First-principles data

Crystal & Symmetry & Functional & Volume [Å³/atom] \\
\hline
Pt$_5$Cd & P4/mmm, #123 & MACE-MPA-0 (machine-learned potential) & 16 \\
InSn & P4/mmm, #123 & PBEsol & 26 \\
Ru$_3$Ni$_2$Al$_5$ & P2/m, #10 & r²SCAN & 13 \\
Mg2CdZn2Se5 & I-4m2 & r²SCAN & 25 \\